Calculated properties

[DFT (LDA)] ordered Sb₂Te₁.₅Se₁.₅ (P1, No. 1), neutral vacancy on the Sb sublattice (site 3 of 4), 30-atom supercell, elemental reference states (remark: doubtful): defect formation energy = 1.6 eV
[DFT (LDA)] ordered CdS₀.₆Se₀.₄ (I-4m2, No. 119): calculated band gap = 0.7 eV
[DFT-PBE] ordered Hf₀.₅Zr₀.₅N(110) slab (P4/mmm, No. 123), 11.3 Å slab (remark: doubtful: it includes the strain energy of another functional's geometry): surface energy = 1.3 J/m2
[DFT (r2SCAN)] indium gallium arsenide InGa₂As₃ (Imm2, No. 44), (010) face, 12.5 Å slab: ionization energy = 5.1 eV
[Tersoff (force field)] Si9C (R3m): bulk modulus = 141 GPa
[PET-MAD-S 1.6+D3(BJ) (machine-learned potential)] platinum thallium bismuth iodide Pt₄Tl₂Bi₃I₃ (Cm, No. 8): volume = 28 Å³/atom
[SCAN] ScIn3Ga4N8 (P1) (remark: doubtful: it includes the strain energy of another functional's geometry): energy of mixing from InGaN2 and ScGaN2 in the Cm structure = 2.944 meV/atom
[HSEsol] HfSeS, free-standing 2D crystal: electron affinity = 4.9 eV